First-principles data

TASK run on H_i close to the Si(001)–HfSiO4 boundary, defect 0.2 Å deep in amorphous HfSiO4 from its interface (no. 1) with the top surface of (001)-oriented Si, bonding to 1 Si at net charge +1 and 1 Si at -1 (remark: one site in one model; a metastable level in HSE06; its rebonding leaves an atom further out short of a bond; its depth differs with its charge; the same calculation in HSE06 missed its lab check) finished: ε(0/-1) − E_VBM, Si = 0.36 eV
HSE06 run on O_i close to the Si(001)–HfO2 boundary, 0.9 Å into the amorphous HfO2 from interface 2, the lower (001) face of Si against HfO2, bonded to 1 Hf + 1 Si at charge 0, bonded to 1 Hf + 1 Si at charge -2 (remark: one site in one model; one charge is only metastable; the glass itself may hold the carrier; the defect moves or rebonds away from this site; this method missed its lab check) finished: ε(0/-2) − E_VBM, Si = 1.73 eV, EC − Et (0/-2, Si) = -0.60 eV, (0/-2) charge transition level above the a-HfO2 VBM = 4.57 eV, depth of the (0/-2) defect level below the conduction band edge of amorphous HfO2 = 0.99 eV
HISS run on O_i close to the Si(001)–SiO2 boundary, 0.4 Å into the Si from interface 1, bonded to 2 Si at charge +2, bonded to 2 Si at charge -2 (remark: one site in one model; one charge is only metastable; includes a wider rearrangement of the stack; its rebonding leaves an atom further out short of a bond; the defect moves or rebonds away from this site; the same calculation in HSE06 missed its lab check) finished: ε(0/-1) − E_VBM, Si = 3.74 eV, ε(0/-2) − E_VBM, Si = 2.69 eV
HISS run on substitutional S on the Si site with added H near the Si4O5N2/Si(001) interface, 2.9 angstroms inside the silicon from interface 1 (remark: one site in one model; the same calculation in HSE06 missed its lab check) finished: ε(+1/0) − E_VBM, Si = 1.33 eV
HISS run on oxygen–nitrogen-vacancy complex in the vicinity of the Si(001)–Si3N4 interface, in the amorphous Si3N4, 0.3 Å away from interface 1 (remark: one site in one model; one charge is only metastable; the defect moves or rebonds away from this site; includes a wider rearrangement of the stack; its depth differs with its charge; the same calculation in HSE06 missed its lab check) finished: ε(+1/0) − E_VBM, Si = 2.04 eV
HISS run on interstitial H near the interfaces of the ZrO2/SiO2 stack on Si(001), depth 0.7 Å in the amorphous SiO2, from interface 2 (the first interface between SiO2 and ZrO2), 1 O neighbours in charge state +1, 1 Zr in charge state -1 (remark: one site in one model; one charge is only metastable; the H stays a proton, with its electrons on the stack's own atoms; its depth differs with its charge; the same calculation in HSE06 missed its lab check) finished: ε(0/-1) − E_VBM, Si = -1.25 eV
TASK run on a Si vacancy near the interface of Si2N2O on Si(001), 0.9 Å into the Si from interface 1, at a site bonded to 2 N + 2 Si (remark: one site in one model; a nearby site is lower; a lower state of another sort isn't counted; includes a wider rearrangement of the stack; its rebonding leaves an atom further out short of a bond; not converged with the cell's size; the same calculation in HSE06 missed its lab check) finished: ε(-2/-3) − E_VBM, Si = 0.96 eV